With transition-state theory with Eckart tunneling on ωB97M-V//ωB97X-D3(BJ), we obtain for the gas-phase ligand-exchange reaction NbF5 + SiH(CH3)3 → NbHF4 + SiF(CH3)3 (remark: not checked against measurements) a log10 of the fraction of collisions leading to reaction at 100 °C (high-pressure limit) of -12.2, a log10 of the fraction of collisions leading to reaction at 200 °C (high-pressure limit) of -10.7, a log10 of the fraction of collisions leading to reaction at 300 °C (high-pressure limit) of -9.8 and a log10 of the fraction of collisions leading to reaction at 400 °C (high-pressure limit) of -9.1.
Calculations on the reaction [C4H10O3P]* + Mo(CO)6 → [C4H10O3P]Mo(CO)5* + CO at a full inhibitor layer of butylphosphonic acid (bound by BuPO3H2 + OH* → PC4H10O3* + H2O; 5.4 per nm²), less one molecule per cell, on amorphous Al2O3 film surface with an areal OH density of 7.2/nm² (1.11 nm² supercell, gas pressure 10 Pa) with transition-state theory on rev-vdW-DF2//r2SCAN+rVV10 (remark: not checked against measurements; no saddle was found; one patch of a glass that a learned potential made; the products lie above the transition state; the reference layer relaxed to a lower form; the slab has a lower form; with estimated vibrations) yield a log10 of the fraction of impinging molecules that react at 250 °C of -18.2.
Calculations on the reaction imidazole → C3H3N2* + H* (by C-H scission) on bare Mo(110) (1.12 nm² cell, gas at 10 Pa) with transition-state theory on r2SCAN+rVV10 (remark: this method missed its lab check on sticking probabilities; an upper limit; no saddle was found) yield a log10 of the fraction of impinging molecules that react at 250 °C of 0.0.
With transition-state theory with Eckart tunneling on ωB97M-V//ωB97X-D3(BJ), we obtain for the gas-phase ligand exchange RhCl(CO)2 + AlH3 → RhH(CO)2 + AlH2Cl (remark: not checked against measurements; in ωB97M-V at 300 °C it's limited by collisions, so only an upper bound; overstated, as the saddle lies below the reactants; the pair may be trapped as a complex) a log10 of the fraction of collisions leading to reaction at 100 °C (high-pressure limit) of 0.0, a log10 of the fraction of collisions leading to reaction at 200 °C (high-pressure limit) of 0.0, a log10 of the fraction of collisions leading to reaction at 300 °C (high-pressure limit) of 0.0 and a log10 of the fraction of collisions leading to reaction at 400 °C (high-pressure limit) of 0.0.
With transition-state theory with Eckart tunneling on ωB97M-V//ωB97X-D3(BJ), we obtain for the gas-phase ligand exchange Pt(MeCp)(CH3)3 + SiH2Cl2 → Pt(MeCp)(CH3)2Cl + SiH2ClCH3 (remark: not checked against measurements; part of the path wasn't followed, so the barrier may be higher) a log10 of the fraction of collisions leading to reaction at 100 °C (high-pressure limit) of -28.8, a log10 of the fraction of collisions leading to reaction at 200 °C (high-pressure limit) of -24.0, a log10 of the fraction of collisions leading to reaction at 300 °C (high-pressure limit) of -21.0 and a log10 of the fraction of collisions leading to reaction at 400 °C (high-pressure limit) of -18.8.
With transition-state theory with Eckart tunneling on ωB97M-V//ωB97X-D3(BJ), we obtain for the gas-phase ligand-exchange reaction SiBr4 + AlH3 → SiHBr3 + AlH2Br (remark: not checked against measurements; overstated, as the saddle lies below the reactants) a log10 of the fraction of collisions leading to reaction at 100 °C (high-pressure limit) of -5.3, a log10 of the fraction of collisions leading to reaction at 200 °C (high-pressure limit) of -5.1, a log10 of the fraction of collisions leading to reaction at 300 °C (high-pressure limit) of -4.9 and a log10 of the fraction of collisions leading to reaction at 400 °C (high-pressure limit) of -4.8.
Calculations on the reaction RuO4 → RuO4* (in which the surface's Si-N bond parts) on a-Si3N4 with an areal density of 4.3 per nm² for NH2 and 4.3 per nm² for NH (1.16 nm² supercell, gas pressure 10 Pa) with transition-state theory on optB88-vdW//r2SCAN+rVV10 (remark: r2SCAN+rVV10 missed its lab check on sticking probabilities; an unconfirmed saddle; its edge-sharing tetrahedra may be unusually reactive; one patch of a glass that a learned potential made; the slab has a lower form; with estimated vibrations) yield a log10 of the fraction of impinging molecules that react at 250 °C of -7.3.
Calculations on the gas-phase oxidative addition Ir(acac)(CO) + N2H4 → Ir(acac)(NH2)2(CO) (acac: acetylacetonate) with transition-state theory with Eckart tunneling on ωB97M-V//ωB97X-D3(BJ) (remark: this method missed its lab check on rates; spin-contaminated; may be far slower at low pressure) yield a log10 of the fraction of collisions leading to reaction at 100 °C (high-pressure limit) of -6.9, a log10 of the fraction of collisions leading to reaction at 200 °C (high-pressure limit) of -6.6, a log10 of the fraction of collisions leading to reaction at 300 °C (high-pressure limit) of -6.3 and a log10 of the fraction of collisions leading to reaction at 400 °C (high-pressure limit) of -6.1.
Calculations on the gas-phase ligand-exchange reaction IrH(CO)4 + SiH2Cl2 → IrCl(CO)4 + SiH3Cl with transition-state theory with Eckart tunneling on ωB97M-V//ωB97X-D3(BJ) (remark: not checked against measurements; part of the path wasn't followed, so the barrier may be higher) yield a log10 of the fraction of collisions leading to reaction at 100 °C (high-pressure limit) of -28.9, a log10 of the fraction of collisions leading to reaction at 200 °C (high-pressure limit) of -23.8, a log10 of the fraction of collisions leading to reaction at 300 °C (high-pressure limit) of -20.5 and a log10 of the fraction of collisions leading to reaction at 400 °C (high-pressure limit) of -18.2.
Calculations on the reaction [C5H9O2]* + HfCl4 → Cl* + [C5H9O2]HfCl3* at a full inhibitor layer of pivalic acid (bound by tBuCOOH → C5H9O2* + ½ H2; 3.8 per nm²), less one molecule per cell, on clean Ru(0001) (1.57 nm² supercell, gas pressure 10 Pa) with transition-state theory on optB88-vdW//r2SCAN+rVV10 (remark: not checked against measurements; an upper limit; with estimated vibrations) yield a log10 of the fraction of impinging molecules that react at 250 °C of 0.0.
With transition-state theory on r2SCAN+rVV10, we obtain for the reaction O-H* + Mo(NtBu)2(NMe2)2 → O-Mo(NtBu)2(NMe2)* + HNMe2 (Mo(NtBu)2(NMe2)2 = bis(tert-butylimido)bis(dimethylamido)molybdenum) on amorphous SiO2 film surface with an areal OH density of 4.1/nm² (1.45 nm² supercell, gas pressure 10 Pa) (remark: this method missed its lab check on sticking probabilities; an upper limit; no saddle was found; one patch of a glass that a learned potential made; the slab has a lower form) a log10 of the fraction of impinging molecules that react at 250 °C of 0.0.
Calculations on the reaction [C4H7O]* + MoCl5 → Cl* + [C4H7O]MoCl4* at a full inhibitor layer of butanal (bound by butanal → C4H7O* + ½ H2; 5.6 per nm²) on bare TiN(100) slab (1.78 nm² supercell, gas pressure 10 Pa) with transition-state theory on optB88-vdW//r2SCAN+rVV10 (remark: not checked against measurements; each molecule is taken to wait as the bound ion; from a constrained structure, not a true saddle; the top may be a constrained point on the way into the layer; with estimated vibrations) yield a log10 of the fraction of impinging molecules that react at 400 °C of -7.4.
Calculations on the gas-phase ligand exchange SiH(N(CH3)2)3 + AlH3 → SiH2(N(CH3)2)2 + AlH2(N(CH3)2) with transition-state theory with Eckart tunneling on ωB97M-V//ωB97X-D3(BJ) (remark: not checked against measurements; overstated, as the saddle lies below the reactants) yield a log10 of the fraction of collisions leading to reaction at 100 °C (high-pressure limit) of 0.0, a log10 of the fraction of collisions leading to reaction at 200 °C (high-pressure limit) of -0.5, a log10 of the fraction of collisions leading to reaction at 300 °C (high-pressure limit) of -1.3 and a log10 of the fraction of collisions leading to reaction at 400 °C (high-pressure limit) of -1.9.
Calculations on the gas-phase reaction MoO2Br2 + Si(NH2)4 → MoO(OSi(NH2)3)(NH2)Br2 (second reactant: a molecular model of an amino group; surface modeled: silicon nitride) with transition-state theory with Eckart tunneling on ωB97M-V//ωB97X-D3(BJ) (ωB97X-V for some structures) (remark: not checked against measurements; another of the model's groups binds in the highest saddle, which may lie too low; overstated, as the saddle lies below the reactants) yield a log10 of the fraction of collisions leading to reaction at 100 °C (high-pressure limit) of -5.6, a log10 of the fraction of collisions leading to reaction at 200 °C (high-pressure limit) of -5.9, a log10 of the fraction of collisions leading to reaction at 300 °C (high-pressure limit) of -6.1 and a log10 of the fraction of collisions leading to reaction at 400 °C (high-pressure limit) of -6.2.
Calculations on the gas-phase protolysis Ru(EtCp)2 + HI → Ru(EtCp)I + EtCpH (EtCpH: 1-ethylcyclopentadiene) with transition-state theory with Eckart tunneling on ωB97M-V//ωB97X-D3(BJ) (remark: this method missed its lab check on rates) yield a log10 of the fraction of collisions leading to reaction at 100 °C (high-pressure limit) of -20.4, a log10 of the fraction of collisions leading to reaction at 200 °C (high-pressure limit) of -16.3, a log10 of the fraction of collisions leading to reaction at 300 °C (high-pressure limit) of -14.2 and a log10 of the fraction of collisions leading to reaction at 400 °C (high-pressure limit) of -12.7.
With transition-state theory with Eckart tunneling on ωB97M-V//ωB97X-D3(BJ), we obtain for the gas-phase ligand exchange WCl5 + SiH(CH3)3 → WHCl4 + SiCl(CH3)3 (remark: not checked against measurements; strong spin-orbit coupling is left out) a log10 of the fraction of collisions leading to reaction at 100 °C (high-pressure limit) of -8.5, a log10 of the fraction of collisions leading to reaction at 200 °C (high-pressure limit) of -7.9, a log10 of the fraction of collisions leading to reaction at 300 °C (high-pressure limit) of -7.5 and a log10 of the fraction of collisions leading to reaction at 400 °C (high-pressure limit) of -7.1.
With transition-state theory on r2SCAN+rVV10, we obtain for the reaction Ru(EtCp)(NC4H4) → C11H12NRu* + H* (by C-H scission; Ru(EtCp)(NC4H4) = (ethylcyclopentadienyl)(pyrrolyl)ruthenium) on bare C54-TiSi2(001) (1.57 nm² cell, gas at 10 Pa) (remark: this method missed its lab check on sticking probabilities; the slab has a lower form) a log10 of the fraction of impinging molecules that react at 250 °C of 0.0.
Calculations on the gas-phase reaction Si(CH3)2(N(CH3)2)2 + HOSiH2OSiH2OH → Si(CH3)2(N(CH3)2)(OSiH2OSiH2OH) + HN(CH3)2 (second reactant: a molecular model of a pair of neighbouring silanols; surface modeled: silica) with transition-state theory with Eckart tunneling on ωB97M-V//ωB97X-D3(BJ) (remark: not checked against measurements; a proton relay through the neighboring OH wasn't searched, and can be far lower; part of the path wasn't followed, so the barrier may be higher) yield a log10 of the fraction of collisions leading to reaction at 100 °C (high-pressure limit) of -11.6, a log10 of the fraction of collisions leading to reaction at 200 °C (high-pressure limit) of -10.9, a log10 of the fraction of collisions leading to reaction at 300 °C (high-pressure limit) of -10.5 and a log10 of the fraction of collisions leading to reaction at 400 °C (high-pressure limit) of -10.2.
Calculations on MoOCl3 + SiH2 → MoO(SiH2Cl)Cl2 (insertion, gas phase) with transition-state theory with Eckart tunneling on ωB97M-V//ωB97X-D3(BJ) (remark: this method missed its lab check on rates; in ωB97M-V at 300 °C it's limited by collisions, so only an upper bound; overstated, as the saddle lies below the reactants; may be far slower at low pressure) yield a log10 of the fraction of collisions leading to reaction at 100 °C (high-pressure limit) of 0.0, a log10 of the fraction of collisions leading to reaction at 200 °C (high-pressure limit) of 0.0, a log10 of the fraction of collisions leading to reaction at 300 °C (high-pressure limit) of 0.0 and a log10 of the fraction of collisions leading to reaction at 400 °C (high-pressure limit) of 0.0.
With transition-state theory with Eckart tunneling on ωB97M-V//ωB97X-D3(BJ), we obtain for the gas-phase oxidative addition Mo(CH2CHCH2)Cp(CO) + CH3CH2I → Mo(CH2CHCH2)(C2H5)CpI(CO) (remark: this method missed its lab check on rates; may be far slower at low pressure; backside and radical paths weren't searched) a log10 of the fraction of collisions leading to reaction at 100 °C (high-pressure limit) of -16.8, a log10 of the fraction of collisions leading to reaction at 200 °C (high-pressure limit) of -14.7, a log10 of the fraction of collisions leading to reaction at 300 °C (high-pressure limit) of -13.2 and a log10 of the fraction of collisions leading to reaction at 400 °C (high-pressure limit) of -12.2.
With transition-state theory with Eckart tunneling on ωB97M-V//ωB97X-D3(BJ), we obtain for the gas-phase ligand exchange Mo(CH2CHCH2)Cp(CO)2 + AlH3 → MoH(CH2CHCH2)(CO)2 + AlH2Cp (remark: not checked against measurements; in ωB97M-V at 300 °C it's limited by the products' separation, so only an upper bound) a log10 of the fraction of collisions leading to reaction at 100 °C (high-pressure limit) of -25.7, a log10 of the fraction of collisions leading to reaction at 200 °C (high-pressure limit) of -19.6, a log10 of the fraction of collisions leading to reaction at 300 °C (high-pressure limit) of -15.6 and a log10 of the fraction of collisions leading to reaction at 400 °C (high-pressure limit) of -12.8.
With transition-state theory with Eckart tunneling on ωB97M-V//ωB97X-D3(BJ), we obtain for the gas-phase reaction Hf(CH3O)3Cp + Si(OH)2(OSiH3)2 → Hf(OSi(OH)(OSiH3)2)(CH3O)3 + CpH (second reactant: a molecular model of a geminal silanol; surface modeled: silica) (remark: not checked against measurements) a log10 of the fraction of collisions leading to reaction at 100 °C (high-pressure limit) of -11.4, a log10 of the fraction of collisions leading to reaction at 200 °C (high-pressure limit) of -10.9, a log10 of the fraction of collisions leading to reaction at 300 °C (high-pressure limit) of -10.6 and a log10 of the fraction of collisions leading to reaction at 400 °C (high-pressure limit) of -10.3.
With transition-state theory with Eckart tunneling on ωB97M-V//ωB97X-D3(BJ), we obtain for the formation of IrH(Me-amd)(NH2)(CO)2 from Ir(Me-amd)(CO)2 and NH3 by gas-phase oxidative addition (Me-amd: N,N'-dimethylacetamidinate) (remark: this method missed its lab check on rates; may be far slower at low pressure) a log10 of the fraction of collisions leading to reaction at 100 °C (high-pressure limit) of -25.2, a log10 of the fraction of collisions leading to reaction at 200 °C (high-pressure limit) of -21.0, a log10 of the fraction of collisions leading to reaction at 300 °C (high-pressure limit) of -18.1 and a log10 of the fraction of collisions leading to reaction at 400 °C (high-pressure limit) of -16.0.
Calculations on the gas-phase protolysis Ir(MeCp)(cod) + HCl → Ir(cod)Cl + MeCpH (MeCpH: 1-methylcyclopentadiene, cod: 1,5-cyclooctadiene) with transition-state theory with Eckart tunneling on ωB97M-V//ωB97X-D3(BJ) (remark: this method missed its lab check on rates) yield a log10 of the fraction of collisions leading to reaction at 100 °C (high-pressure limit) of -18.9, a log10 of the fraction of collisions leading to reaction at 200 °C (high-pressure limit) of -15.9, a log10 of the fraction of collisions leading to reaction at 300 °C (high-pressure limit) of -13.9 and a log10 of the fraction of collisions leading to reaction at 400 °C (high-pressure limit) of -12.5.
With transition-state theory on optB88-vdW//r2SCAN+rVV10, we obtain for the reaction [C2H5O]* + Ru(EtCp)2 → EtCp* + [C2H5O]Ru(EtCp) (Ru(EtCp)2 = bis(ethylcyclopentadienyl)ruthenium) at a full inhibitor layer of ethanol (bound by EtOH + OH* → C2H5O* + H2O; 4.1 per nm²) on amorphous TiO2 film surface with an areal OH density of 4.1/nm² (1.46 nm² supercell, gas pressure 10 Pa) (remark: not checked against measurements; no saddle was found; one patch of a glass that a learned potential made; the products lie above the transition state; with estimated vibrations) a log10 of the fraction of impinging molecules that react at 250 °C of -22.6.
With transition-state theory on optB88-vdW//r2SCAN+rVV10, we obtain for the reaction [C4H10N]* + MoCl5 → Cl* + [C4H10N]MoCl4 at a full inhibitor layer of butylamine (bound by BuNH2 → C4H10N* + ½ H2; 6.1 per nm²) on clean W(110) (1.48 nm² supercell, gas pressure 10 Pa) (remark: not checked against measurements; each molecule is taken to wait as the bound ion; from a constrained structure, not a true saddle; the top may be a constrained point on the way into the layer; with estimated vibrations) a log10 of the fraction of impinging molecules that react at 400 °C of -9.5.
With transition-state theory with Eckart tunneling on ωB97M-V//ωB97X-D3(BJ), we obtain for the gas-phase silylation TaF5 + SiHCl3 → Ta(SiCl3)F4 + HF (remark: not checked against measurements) a log10 of the fraction of collisions leading to reaction at 100 °C (high-pressure limit) of -30.3, a log10 of the fraction of collisions leading to reaction at 200 °C (high-pressure limit) of -25.0, a log10 of the fraction of collisions leading to reaction at 300 °C (high-pressure limit) of -21.6 and a log10 of the fraction of collisions leading to reaction at 400 °C (high-pressure limit) of -19.2.
With transition-state theory with Eckart tunneling on ωB97M-V//ωB97X-D3(BJ), we obtain for the gas-phase formation of MoO(NH2NH)F3 and HF from MoOF4 and N2H4 by protonolysis (remark: this method missed its lab check on rates) a log10 of the fraction of collisions leading to reaction at 100 °C (high-pressure limit) of -5.5, a log10 of the fraction of collisions leading to reaction at 200 °C (high-pressure limit) of -5.5, a log10 of the fraction of collisions leading to reaction at 300 °C (high-pressure limit) of -5.5 and a log10 of the fraction of collisions leading to reaction at 400 °C (high-pressure limit) of -5.4.
Calculations on the gas-phase ligand exchange Ir(acac)(CO)2 + Si2H6 → IrH(CO)2 + CH3C(O)CHC(CH3)OSiH2SiH3 (acac: acetylacetonate) with transition-state theory with Eckart tunneling on ωB97M-V//ωB97X-D3(BJ) (remark: not checked against measurements) yield a log10 of the fraction of collisions leading to reaction at 100 °C (high-pressure limit) of -18.6, a log10 of the fraction of collisions leading to reaction at 200 °C (high-pressure limit) of -15.4, a log10 of the fraction of collisions leading to reaction at 300 °C (high-pressure limit) of -13.6 and a log10 of the fraction of collisions leading to reaction at 400 °C (high-pressure limit) of -12.4.
Calculations on the gas-phase formation of Ta(HCOO)Cl4 and HCl from TaCl5 and HCOOH by protonolysis with transition-state theory with Eckart tunneling on ωB97M-V//ωB97X-D3(BJ) (remark: this method missed its lab check on rates) yield a log10 of the fraction of collisions leading to reaction at 100 °C (high-pressure limit) of -3.5, a log10 of the fraction of collisions leading to reaction at 200 °C (high-pressure limit) of -3.6, a log10 of the fraction of collisions leading to reaction at 300 °C (high-pressure limit) of -3.6 and a log10 of the fraction of collisions leading to reaction at 400 °C (high-pressure limit) of -3.6.
Calculations on the gas-phase abstraction MoO2Br2 + SiCl3 → MoO2Br + SiBrCl3 with transition-state theory with Eckart tunneling on ωB97M-V//ωB97X-D3(BJ) (remark: not checked against measurements; overstated, as the saddle lies below the reactants) yield a log10 of the fraction of collisions leading to reaction at 100 °C (high-pressure limit) of -4.0, a log10 of the fraction of collisions leading to reaction at 200 °C (high-pressure limit) of -4.4, a log10 of the fraction of collisions leading to reaction at 300 °C (high-pressure limit) of -4.6 and a log10 of the fraction of collisions leading to reaction at 400 °C (high-pressure limit) of -4.8.
Calculations on the reaction [C4H9O3P]H* + Ru(EtCp)2 → [C4H9O3P]Ru(EtCp)* + EtCpH (Ru(EtCp)2 = bis(ethylcyclopentadienyl)ruthenium) at a full inhibitor layer of butylphosphonic acid (bound by BuPO3H2 + OH* → PC4H10O3* + H2O; 5.6 per nm²) on Cu2O(100) model of the Cu native oxide, with 5.6 bridging OH sites per nm² (1.43 nm² supercell, gas pressure 10 Pa) with transition-state theory on r2SCAN+rVV10 (remark: not checked against measurements; a surface atom is drawn up, over an unknown barrier; from a constrained structure, not a true saddle; with estimated vibrations) yield a log10 of the fraction of impinging molecules that react at 250 °C of -80.6.